Calculated properties

[RPBE//r2SCAN+rVV10] CoCl2(10-14), reaction Co* + 2 Cl* + HNMe2(g) → Co vacancy + CoCl(NMe2)(g) + HCl(g) at a top Co atom (originally bonded to 5 Cl), 1.49 nm² cell (remark: r2SCAN+rVV10 missed its lab check on which materials etch): overall reaction energy per atom removed = 1.68 eV